DFT results

Within rev-vdW-DF2, the reaction TiHCpCl2* → TiCpCl2* + H* on Al-terminated γ-TiAl(110) (remark: this method puts whole depositions too far uphill) is found to have a ΔE of reaction with adsorbates at infinite separation of -0.26 eV.
Within HSE06-D3(BJ)//r²SCAN+rVV10, the reaction O-H* + HfCl4 → O-HfCl3* + HCl (first ligand exchange) on β-Si$_3$N$_4$(0001) with 6.0 surface OH and 6.0 surface NH species per square nanometre (surface cell area 1.50 nm²) (remark: r2SCAN+rVV10 missed its lab check on barriers; a lower path may exist) is found to have an activation energy from the adsorbed state of 1.17 eV, an apparent activation energy (TS relative to the separated reactants) of 0.02 eV, a reverse barrier from an intermediate of 0.59 eV and an overall barrier height, largest energy difference between any state and a later, higher one, counting desorption of 1.32 eV.
Within hybrid DFT (HSE06), F on C's site in 3C-SiC in F-43m (3C polytype, charge +2, spin 1/2, about C3v symmetry, nucleus: Si with 1 F at 1.82 Å and 3 C at 1.83 Å, 3.54 Å from the atom with the most spin) (remark: probably depends on the cell's size; the isotropic part lacks core polarization) is found to have a ²⁹Si Fermi contact term of -7.13 MHz and an axial component b of the ²⁹Si hyperfine tensor (A∥ = a + 2b) of -5.42 MHz.
the product complex of the gas-phase ligand exchange ZnCl2 + Al(CH3)3 → Zn(CH3)Cl + Al(CH3)2Cl (singlet) was studied in ωB97X-D3(BJ), where its entropy difference ΔS vs. free reactants (298 K, 1 bar) equals -143.9 J/(mol K), its Cl–Al bond length (additional bond between the reactants) equals 2.30 Å, its Mayer bond order of the additional Cl–Al bond between the two reactants equals 0.60 and its net charge of the first reactant fragment from Hirshfeld population analysis equals 0.16 e.
a pair of neutral Al and Ru atoms in vacuum (putative electronic ground state) was studied in scalar-relativistic r²SCAN, where its highest occupied molecular orbital (HOMO) energy at r = 1.8 Å equals -3.69 eV and its highest occupied molecular orbital (HOMO) energy at r = 2 Å equals -3.67 eV.
One HCl molecule in a-SiOCN (11 at.% H, Si$_{40}$O$_{40}$N$_{18}$C$_{10}$H$_{14}$ supercell) was studied in PBE0-D3(BJ) on r²SCAN+rVV10 geometries (remark: not checked against measurements; the glass is a bond-switching model; for the intact gas, which may also react with the glass), where its median over 5 cells of the minimum solution energy (relative to the free gas, negative if bound) equals -0.57 eV.
Within a collision-limit estimate on ωB97M-V//PBE0-D3(BJ), the gas-phase reaction SiEt(NMe2)3 → SiEt(NMe2)2 + NMe2 (remark: not checked against measurements) is found to have a log10 of the upper-bound first-order rate constant (s⁻¹) in the high-pressure limit at 200 °C of -25.2, a log10 of the upper-bound first-order rate constant (s⁻¹) in the high-pressure limit at 300 °C of -17.2 and a log10 of the upper-bound first-order rate constant (s⁻¹) in the high-pressure limit at 400 °C of -11.7.
CH$_3$CH(C)NC(CH$_3$)N(a) → CH$_3$C(N)N(a) + CH$_3$CHC(a) on the cobalt (0001) surface was studied in rev-vdW-DF2 (remark: this method missed its lab check), where its transition-state energy relative to the adsorbed reactant equals 0.75 eV.
Within DD-r²SCAN + one-dimensional multiphonon theory with HSE06 coupling, interstitial Cu in α-quartz SiO2 in P3221 (net spin 0 μB at charge +1 and 1 μB at charge 0) (remark: one charge is never the lowest (negative U); one vibration describes it poorly; from an extrapolated curve; near or past the s-wave limit, so it only shows fast capture; such values missed their lab check badly, and real capture can be far faster) is found to have an electron capture cross-section σ$_n$ at 300 K via direct multiphonon emission, defect charge q = +1 before capture of 1e-11 cm².
Within LAK on r²SCAN geometries, a Ga atom (bonded to 4 O at 1.80 to 1.94 Å) in amorphous In-Ga-Zn oxide (In:Ga:Zn = 1:4:1) (defect-free, quenched sample 2) (remark: such values missed their lab check; a learned potential made the glass; the sign means little, as η is near 1) is found to have a NQCC C_Q for Ga-71 of 22.9 MHz.
The reaction Al(NH3)* + NH3(g) → Al(NH3)2* at a top Al atom (originally bonded to 5 F) on α-AlF$_3$(01$\bar{1}$2) at its fivefold-coordinated site (surface unit cell of 1.92 nm²) was studied in ωB97M-V//r²SCAN+rVV10 (remark: not checked against measurements; a state may be metastable), where its energy change on ligand uptake equals 0.36 eV.
The reaction O-H* + O-Si(OEt)3* → (O)2Si(OEt)2* + EtOH (later ligand exchange; following O-H* + Si(OEt)4 → O-Si(OEt)3* + EtOH; the grafted Si is bonded to one O of the surface) on hydroxylated α-Al$_2$O$_3$(0001) with 15.3 bridging OH/nm² (surface cell area 1.37 nm²) was studied in r²SCAN+rVV10 (remark: this method missed its lab check on barriers), where its E$_a$ equals 1.22 eV and its E$_a$,rev (from adsorbed products) equals 0.85 eV.